Calculated properties

wurtzite germanium carbide
functional: DFT (LDA)
remark: doubtful: it includes the strain energy of another functional's geometry
enthalpy of mixing ΔH_mix with respect to pure P63/mmc germanium and P63/mmc carbon: 361.6 meV per atom